Computed values

Ru6Cd5P in Immm by HSE -> net magnetic moment μ 0.56 μB per atom
vanadium manganese carbide V<sub>2</sub>Mn<sub>2</sub>C<sub>3</sub> in C2/m, No. 12 by mBEEF (remark: doubtful: it includes the strain energy of another functional's geometry) -> ΔE<sub>f</sub> -0.28 eV/atom
gadolinium cobalt aluminum silicide Gd<sub>2</sub>CoAl<sub>4</sub>Si<sub>2</sub> in I4/mmm, No. 139 by PET-OMat-S (machine-learned potential) -> mean atomic volume 18.3 Å³/atom
magnesium aluminum oxide Mg<sub>2</sub>AlO<sub>4</sub> in I4/mmm, No. 139 by vdW-DF -> computed E<sub>gap</sub> 0.00 eV
Sc4In3N7 in I4/mmm, at 12 GPa by r²SCAN -> electron effective mass 0.32 m_e
CeAuGe in P63mc, -1.6% biaxial strain in the (11-20) plane by GGA-PBEsol -> net magnetic moment μ 0.33 μB per atom
Au2CuSb in P4/mmm by r²SCAN -> DOS within ~0.2 eV of E<sub>F</sub> 0.284 states/eV per atom, average electron speed at the Fermi level 8.553 10⁵ m/s
FeNi9Cu2 in P4/mmm, +1.2% uniaxial strain along [001] by r²SCAN -> mean atomic volume 10.8 Å³/atom
CsFe2P2 in I4/mmm by GGA-PBEsol -> bulk modulus B 59 GPa
Ni2AuZn in P4/mmm, at 7.5 GPa by LDA -> net magnetic moment μ 0.09 μB per atom
strontium copper nickel fluoride SrCu<sub>2</sub>NiF<sub>8</sub> in P2/m, No. 10 by GGA-PBEsol (remark: not the ground state; without LO-TO splitting) -> highest Γ-point phonon frequency 478 cm^-1
B1 Se1 in P6<sub>3</sub>/mmc, No. 194 by HSE -> DOS within ~0.2 eV of E<sub>F</sub> 0.156 states/eV per atom, average electron speed at the Fermi level 12.77 10⁵ m/s
Ru2RhCo4Ni in P4/mmm by GGA-PBEsol -> frequency of the lowest Γ-point optical mode (negative values denote imaginary frequencies) 138.1 cm^-1
UPd5Al2 in I4/mmm, +0.75% biaxial strain in the (110) plane by MACE-MPA-0 (machine-learned potential) -> strain energy per atom 0.768 meV atom⁻¹, direction-averaged in-plane stress σ<sub>ip</sub> (positive for tension) 1.043 GPa
Mo2Ru7Co3 in Pm, +6.75% shear strain between [100] and [010] by GGA-PBEsol -> net magnetic moment μ 0.03 μB per atom
La-Au-Cd compound LaAu<sub>2</sub>Cd<sub>2</sub> in I4/mmm, No. 139 by GAM -> ΔE<sub>f</sub> -0.29 eV/atom